DFT results

- monoclinic HfO2 [P21/c], Br on O's site, on the O site with 3 Hf neighbours at a mean 2.08 Å, net spin 0 μB at charge +5 and 1 μB at charge +4: HISS (remark: it has rearranged away from the named sites; a lower electronic state was found; one charge is never the lowest (negative U); an unsure charge correction; such values missed their lab check) reorganisation energy λ for q = +5, starting at the q = +4 equilibrium geometry 2.41 eV, HR factor, q = +5, starting at the q = +4 geometry 36, effective phonon energy ħΩ in charge state +5, along the +5/+4 configuration coordinate 65 meV, reorganisation energy λ for q = +4, starting at the q = +5 equilibrium geometry 2.36 eV, HR factor, q = +4, starting at the q = +5 geometry 72, effective phonon energy ħΩ in charge state +4, along the +5/+4 configuration coordinate 30 meV